Simulation summary

According to r2SCAN molecular dynamics, the recoil ejection of Ge(SH) from the surface of Ge(100)-(2×1), with one SH and one H on each dimer, and every SH on the same side of the row (T = 0 K, supercell area 1.28 nm², one trajectory following a 6.926 eV outward normal recoil of the whole Ge(SH) species, with its Ge atom 2.38 Å deeper than the topmost atom and 3 Ge–Ge bonds to the surface) has an out-of-plane translational kinetic energy of the Ge(SH) group at time 16.19 fs of 6.01 eV, an out-of-plane translational kinetic energy of the Ge(SH) group at time 31.59 fs of 4.45 eV, an out-of-plane translational kinetic energy of the Ge(SH) group at time 51.39 fs of 2.93 eV, an out-of-plane translational kinetic energy of the Ge(SH) group at time 73.39 fs of 2.07 eV, an out-of-plane translational kinetic energy of the Ge(SH) group at time 101.99 fs of 1.52 eV and an out-of-plane translational kinetic energy of the Ge(SH) group at time 134.12 fs of 1.10 eV.